Boltzmann equation in the hybrid HSE06 predicts that TiFe3Bi3SrO12 (R3) (remark: without scattering by spins) has a max/min LTC anisotropy at room temperature (DFT-HSE06 + BTE) of 1.07, a smallest eigenvalue of κ_lat (HSE06, phonon BTE, T = 300 K) of 1.98 W/(m·K) and an orientation-averaged phonon thermal conductivity at room temperature calculated with the HSE06 hybrid functional of 2.03 W/(m·K).
r2SCAN predicts that PdGe2 (Pnnm) has a ρ of 7.92 g cm⁻³, a formation energy with respect to competing phases of 103 meV atom⁻¹, an atomisation energy per atom of 4.13 eV atom⁻¹ and a DOS(EF) of 0.34 per eV per atom.
HSE06 predicts that LiGaSi2O6 (C2/c) has a computed Eg^dir of 6.75 eV and a computed band gap in the presence of spin-orbit coupling of 6.59 eV.
r2SCAN gives OsLa6O12 (R-3) a compression modulus of 129 GPa.
r2SCAN gives Ti2GeC MAX phase a shear modulus of elasticity of 114.3 GPa and a Young's modulus E of 279 GPa.
r²SCAN+rVV10 predicts that SnZnTl2Te4 (I-42m) has a volume per atom of 31.6 Å³/atom.
r²SCAN+rVV10 predicts that Pt2DySi2 (I4/mmm) (remark: 4f moments left out) has a net magnetization of 0.00 μB/atom.
r2SCAN gives the AlHf (100) surface (P4/mmm) a surface formation energy of 1.90 J/m².